When ordered W0.5Mo0.5Co3 in P-6m2, No. 187 (-0.5% biaxial strain in the (0001) plane) is calculated with PET-OMat-S (machine-learned potential), the volume is 11.4 Å3/atom.
We ran DFT (PBE) on Al2BiLaO6 in P4/nbm, No. 125 and found that its volume is 11.1 Å3/atom.
When CuAl in P-1, No. 2 (+1% uniaxial strain along [001]) is calculated with EAM (force field), the total energy per atom referenced to zero strain is 0.835 meV per atom and the axial stress under uniaxial loading (tensile positive) is 1.949 GPa.
When KAs4O6I in P6/mmm, No. 191 (+1.5% biaxial strain in the (0001) plane, other dimensions held) is calculated with SCAN, the CBM effective mass is 0.36 m_e.
When ordered SnS0.6Se1.4 in Cm, No. 8 (+1.6% biaxial strain in the (010) plane) is calculated with r²SCAN+rVV10, the theoretical lowest direct bandgap is 0.965 eV.
When MoZrCN in R3m, No. 160 is calculated with PET-MAD-S 1.6 (machine-learned potential), the volume is 11.3 Å3/atom.
When Mg2GaVP4 in I-4 is calculated with r2SCAN meta-GGA, the lattice parameter a is 5.730 Å, the c-axis lattice parameter is 10.74 Å, the calculated density is 2.761 g/cm^3, the avg. NN distance r_NN is 2.348 Å, the shortest Mg–neighbor distance in the first coordination shell is 2.558 Å and the longest center-to-vertex distance in the Mg coordination polyhedron is 2.565 Å.
We ran PBE+D3(BJ) on WSTe in P6_3mc, No. 186 and found that its compression modulus is 61 GPa.
When Pt5Fe3 in Pm, No. 6 (on the lattice of Fe3Co5) is calculated with DFT (PBEsol), the net magnetic moment μ is 0.51 μB per atom.
When ScGaLu2O6 in P-6m2, No. 187 is calculated with DFT-LDA, the volume is 12.1 Å3/atom.
We ran DFT-LDA on ordered Hf0.75Zr0.25O2 in C2/m, No. 12 and found that its theoretical energy band gap is 3.76 eV.
We ran PBE+D3(BJ) on PtHfSe4 in P2/m, No. 10 and found that its compression modulus is 39 GPa.